Calculated properties

Within ωB97X-D3(BJ), the pre-reactive complex for the protonolysis reaction Ga(CH₃)₃ + H₂O₂ → Ga(CH₃)₂(OOH) + CH₄ in the gas phase (singlet) is found to have a r(H–C) for the bond made in the reaction of 2.22 angstrom and a H-C Mayer bond order (bond formed by the reaction) of 0.05.

MoCl₄* + Al* → MoCl₃* + AlCl* on Mo(111) was studied in optB88-vdW//rev-vdW-DF2 (remark: this method puts whole depositions too far uphill), where its ΔE of reaction with adsorbates at infinite separation equals -1.65 eV.

Within r2SCAN+rVV10, the reaction O-H* + SiMe3(OEt) → O-SiMe3* + EtOH (first ligand exchange) on α-cristobalite SiO₂(101) with single silanols (one OH per surface Si) at 4.9 per nm² (1.63 nm² cell) is found to have a transition-state Bader charge of the reacting H atom of 0.67 e and a transition-state Bader charge of the reacting Si atom of 3.02 e.

Al substituting for Si neighboring a C-on-Si antisite defect in 4H-SiC (4H polytype, charge -1, C1 symmetry) was studied in PBEsol at r2SCAN's lattice, where its average C–C bond length over 3 bonds to the defect C equals 1.645 angstrom.

Within r2SCAN+rVV10 on rescaled r2SCAN geometries, oxygen trapped by the tantalum vacancy in Ta₂N [P3̄1m] (O next to 5 Ta and 2 N, including the vacancy's formation, O taken from O2 gas, removed Ta referred to the pure element) (remark: not checked against measurements) is found to have a solution energy without ZPE correction of -0.81 eV and a solution energy including r2SCAN zero-point energy of -0.77 eV.

Within rev-vdW-DF2, the reaction SiF3I* → SiF3* + I* on Si-terminated C54-TiSi2(111) (remark: not checked against measurements) is found to have a ΔE of reaction with adsorbates at infinite separation of -0.95 eV.

ZrCp(NMe2)3 adsorbed on bare Ti(0001) (coverage 0.84 per nm², reacted: split into ZrC9H15N2 (on Ti), 4 × H (on Ti) and C2H4N (on Ti), 1 Zr-N and 4 C-H bonds opened) was studied in rev-vdW-DF2 (remark: the same calculation in r2SCAN+rVV10 missed its lab check; the program warned about an electronic state; other products may be lower), where its energy of reactive adsorption from the gas phase, negative for exothermic adsorption equals -9.52 eV.

Within r2SCAN-D4//ωB97X-D3(BJ), gaseous SBr (name: sulfur monobromide) (remark: not checked against measurements) is found to have a vertical ionization potential of 9.30 eV, an EA (vertical) of 2.24 eV, an AEA of 2.37 eV and an anion vertical electron detachment energy (VEDE) of 2.45 eV.

antipolar orthorhombic (Pbca) ZrO2 with La on 12.5% of the cation sites and compensating vacancies on 3.12% of the O sites, with the dopants filling adjacent cation planes in turn, normal to the polar phase's a axis (stress-free, Zr28La4O62 cell) was studied in DFT (PBEsol) (remark: not checked against measurements), where its pseudocubic lattice parameter, shortest axis equals 5.092 angstrom, its intermediate axis length of the pseudocubic unit cell equals 5.147 angstrom and its longest pseudocubic lattice constant equals 5.312 angstrom.

F substituting for O neighboring a vacant Zr site in ordered Hf₀.₅Zr₀.₅O₂ [Pc] (an ordered alloy, in its lowest form at each charge) was studied in DFT (r2SCAN) (remark: not checked against measurements), where its lowest principal value of the force dipole tensor at defect charge q = -1, Fermi level at the top of the valence band (positive when it dilates the crystal) equals -3.3 eV, its elastic dipole tensor, middle principal component, q = -1, EF at VBM, positive if the defect expands the lattice equals 6.8 eV and its maximum eigenvalue of the elastic dipole tensor Pij for q = -1 and EF = E_VBM (positive = expansive) equals 14.8 eV.

the gas-phase dissociative ionization e⁻ + Ge(CH2SiMe3)Cl3 → Ge(CH2SiMe3)Cl2 + Cl⁺ + 2 e⁻ was studied in r2SCAN-D4//ωB97X-D3(BJ) (remark: not checked against measurements), where its thermochemical threshold at 0 K equals 16.93 eV.

the gas-phase dissociative ionization e⁻ + RuCpH(CO) → RuH(CO) + Cp⁺ + 2 e⁻ was studied in PBE0-D3(BJ)//ωB97X-D3(BJ) (remark: not checked against measurements), where its thermochemical threshold at 0 K equals 11.90 eV.

Bis(ethylcyclopentadienyl)ruthenium adsorbed on a full inhibitor layer of benzotriazole (bound by benzotriazole + NH2* → C6H4N3* + NH3; 3.4 per nm²) on a-Si₃N₄ slab terminated by NH₂ (4.3 nm⁻²) and NH (4.3 nm⁻²) (1.16 nm² cell, gas at 10 Pa) was studied in transition-state theory on HSE06-D3(BJ)//r2SCAN+rVV10 (remark: not checked against measurements; one patch of a glass that a learned potential made; the slab has a lower form; with estimated vibrations), where its log10 of the equilibrium site occupancy (fraction of sites) by the intact molecule at 250 °C, neglecting reactions equals -8.1.

Within HSE06 on r2SCAN geometries, an O atom (of a hydroxyl; neighbours Zn at 2.14 Å (which has 4 O), In at 2.16 Å (6 O), In at 2.22 Å (6 O); H at 1.005 Å; 1.0 Å from the defect) at interstitial H (charge -1; as a hydroxyl; nearest metals Zn at 2.5 Å, Ga at 2.5 Å, Zn at 2.5 Å, In at 2.6 Å and In at 2.8 Å) in amorphous oxide with a metal composition of In:Ga:Zn = 3:1:1 (remark: such values missed their lab check; a learned potential made the glass; it may ionize in a larger cell; metals trap two of the electrons, and in HSE06 such forms are almost never as stable as charge +1; includes a lasting rearrangement of the glass; the sign means little, as η is near 1) is found to have a nuclear quadrupole coupling constant C_Q of ¹⁷O of 3.06 MHz and an electric-field-gradient (EFG) asymmetry η of 0.93.

the gas-phase reaction Al(CH3CH(CH2)CH3)2(Me-amd) → Al(CH3CH(CH2)CH3)2 + Me-amd (Me-amd: N,N'-dimethylacetamidinate) was studied in a collision-limit estimate on PBE0-D3(BJ) with Lindemann falloff (remark: not checked against measurements), where its log10(k_max / s⁻¹) at 300 °C in 100 Pa N₂, with k_max an upper bound on the rate constant equals -23.5.

gaseous CNMe⁺ (doublet, cation of: methyl isocyanide) was studied in ωB97X-D3(BJ), where its length of the shortest C-N bond equals 1.134 angstrom, its length of the longest C–N bond equals 1.451 angstrom and its d(C-H) equals 1.090 angstrom.

the surface reaction cyclo[CH(SiH₃)CHCHCHCH]* → (C5H5)* + SiH₃* over the Co/Si-terminated (110) plane of CoSi₂ was studied in rev-vdW-DF2 (remark: it probably has a faster way to split), where its Si-C bond length in the transition state (breaking bond) equals 2.29 angstrom, its modulus of the imaginary harmonic frequency of the transition structure on a rigid slab equals 334 1/cm, its Q_ads^TS (Bader, net) equals -1.81 e and its ZPE correction to Ea,fwd equals -0.09 eV.

a free-standing (110) film of 4 cation layers cut from polar orthorhombic (Pca21) HfO2 (polar axis c, bare) was studied in one-shot HSE06 on r2SCAN+rVV10 orbitals and geometries (remark: this method missed its lab check; the k-mesh can miss a band edge), where its ionization energy from the bulk VBM averaged over both surfaces equals 7.00 eV.

Within ωB97M-V/SMD//B3LYP-D4, the aqueous oxidation of the Si-Si bond of SiH2(OH)-Si(SiH3)2GeH3 (a cluster model of SiGe) by HO2⁻ (3 further explicit waters, etchant at 1 mol/L, multistep oxidation) (remark: this method missed its lab check) is found to have an electronic energy of the pre-reaction complex with respect to the separated reactants of -71.9 kJ/mol, a relative electronic energy of TS1 (Si–O bond forming, separated reactants = 0) of -50.1 kJ/mol, an electronic energy change on forming the intermediate adduct from the isolated reactants of -75.0 kJ/mol, an electronic energy of the second transition state relative to the separated reactants (Si-O forms, Si-Si breaks, O-O breaks and H transfer) of -56.2 kJ/mol and an Eel(product complex) − Eel(separated reactants) of -573.1 kJ/mol.

Within r2SCAN-D4/SMD//B3LYP-D4, F⁻-induced Si–Si bond scission in the silicon model cluster SiH₂(OH)–SiH₂OH in water (3 further explicit waters, etchant at 1 mol/L, an alternative to the lowest path found, associative path) (remark: this method missed its lab check) is found to have a Gibbs free energy barrier at 25 °C (largest rise from the reactants or any preceding minimum) of 73.4 kJ/mol.

Within LAK on r2SCAN geometries, an H atom (neighbours Ga at 1.59 Å (which has 3 O), Zn at 1.91 Å (3 O); nearest O at 2.64 and 2.73 Å) at an O vacancy holding one H (charge -1; as H on metal; the missing O was bonded to 2 In, 1 Ga and 1 Zn; nearest metals Zn at 1.8 Å, Ga at 1.9 Å, In at 2.0 Å, In at 2.6 Å and In at 3.8 Å) in low-density amorphous InGaZnO₄ (5.24 g/cm³) (remark: such values missed their lab check, which had only other elements; a learned potential made the glass; it may ionize in a larger cell; metals trap two of the electrons, and in HSE06 such forms are almost never as stable as charge +1) is found to have a ²H QCC (C_Q) of 0.086 MHz and an electric-field-gradient (EFG) asymmetry η of 0.04.

C substituting for O in alpha-Ga₂O₃ [R3̄c] (charge +4, C relaxed off the site, like an interstitial beside a vacancy, no free-carrier scattering, 1e20 defects/cm³, averaged over directions) was studied in HSE06 (partly with r2SCAN force constants) + T-matrix and Boltzmann transport (remark: the same calculation in r2SCAN missed its lab check on dopants that give free carriers), where its phonon thermal conductivity at 300 K with the defect's mass mismatch but unchanged force constants equals 14.7 W/(m K).

Within ωB97X-D3(BJ), gaseous CuHCl⁺ (singlet, rearranged, cation of: chlorohydridocopper) is found to have an interatomic distance d(Cu-H) of 2.807 angstrom, an interatomic distance d(Cu-Cl) of 2.251 angstrom and an angle Cl-Cu-H of 27 deg.

the Σ33 (441)[1-10] symmetric tilt grain boundary in fcc Au was studied in DFT (r2SCAN) (remark: this method missed its lab check), where its grain boundary energy equals 0.364 J/m² and its excess volume divided by interface area, δV equals 0.33 angstrom.